First-principles data

## O3-NaRhO$_{2}$ in R$\bar{3}$m, rhombohedral
r²SCAN results
C$_{11}$: 298 GPa
C$_{12}$: 94.8 GPa
C$_{13}$: 77.5 GPa
C$_{33}$: 170 GPa
C$_{44}$: 65.0 GPa
C$_{14}$: 22.3 GPa

## In2 Pd9 Ta1 in P4/mmm, tetragonal
r²SCAN results
C$_{11}$: 248 GPa
C$_{12}$: 143 GPa
C$_{13}$: 142 GPa
C$_{33}$: 235 GPa
C$_{44}$: 85.9 GPa
C$_{66}$: 96.5 GPa

## Ca3 Ga4 Ni2 in C2/m, monoclinic
r²SCAN results
C$_{44}$: 52.6 GPa
C$_{55}$: 19.0 GPa
C$_{66}$: 34.8 GPa
C$_{15}$: -7.0 GPa
C$_{25}$: 11.3 GPa
C$_{35}$: -7.1 GPa

## Al1 Co2 Ge1 in Fm$\bar{3}$m, cubic
r²SCAN results
C$_{11}$: 294 GPa
C$_{12}$: 148 GPa
C$_{44}$: 115 GPa

## Mn1 Nb6 W1 in I4/mmm, tetragonal
r²SCAN results
C$_{11}$: 233 GPa
C$_{12}$: 139 GPa
C$_{13}$: 122 GPa
C$_{33}$: 282 GPa
C$_{44}$: 43.4 GPa
C$_{66}$: 61.8 GPa

## In2 Mg8 Pt1 in Immm, orthorhombic
r²SCAN results
C$_{44}$: 31.4 GPa
C$_{55}$: 13.4 GPa
C$_{66}$: 46.0 GPa

## TaNi4Cu in F-43m
r²SCAN results
C$_{11}$: 353 GPa
C$_{12}$: 174 GPa
C$_{44}$: 123 GPa

## O27 Sr12 Ti8 in P$\bar{1}$, triclinic
r2SCAN+U results
C$_{11}$: 249 GPa
C$_{12}$: 81.4 GPa
C$_{13}$: 83.2 GPa
C$_{22}$: 241 GPa
C$_{23}$: 78.5 GPa
C$_{33}$: 247 GPa

## Ga1 Mn2 O6 Zn1 in P1, triclinic
r2SCAN+U results
C$_{45}$: 8.6 GPa
C$_{46}$: -0.7 GPa
C$_{56}$: 14.0 GPa

## Cl1 Co1 O3 Sr2 in P2$_{1}$/m, monoclinic
r2SCAN+U results
C$_{44}$: 41.9 GPa
C$_{55}$: 42.5 GPa
C$_{66}$: 75.2 GPa
C$_{15}$: -4.4 GPa
C$_{25}$: 0.7 GPa
C$_{35}$: 0.1 GPa

## K2Be(SO4)2·2H2O in P21/c
r²SCAN results
C$_{46}$: 1.8 GPa

## Cs2 I6 O18 Zr1 in R$\bar{3}$, rhombohedral
r²SCAN results
C$_{11}$: 58.9 GPa
C$_{12}$: 14.8 GPa
C$_{13}$: 6.5 GPa
C$_{33}$: 48.0 GPa
C$_{44}$: 17.9 GPa
C$_{14}$: -4.2 GPa

## Ge1 Nb6 Sb1 in Pm$\bar{3}$, cubic
r²SCAN results
C$_{11}$: 285 GPa
C$_{12}$: 130 GPa
C$_{44}$: 63.1 GPa

## LiAsF$_{6}$·H$_{2}$O in Imma, orthorhombic
r²SCAN results
C$_{44}$: 16.4 GPa
C$_{55}$: 15.4 GPa
C$_{66}$: 20.2 GPa

## Br3 Nd1 in Cmcm, orthorhombic
r2SCAN+rVV10 results
C$_{11}$: 72.0 GPa
C$_{12}$: 15.8 GPa
C$_{13}$: 27.4 GPa
C$_{22}$: 25.3 GPa
C$_{23}$: 9.7 GPa
C$_{33}$: 72.6 GPa

## Sc4TiRu5 in P4/mmm
r²SCAN results
C$_{11}$: 303 GPa
C$_{12}$: 96.7 GPa
C$_{13}$: 99.5 GPa
C$_{33}$: 290 GPa
C$_{44}$: 52.3 GPa
C$_{66}$: 55.0 GPa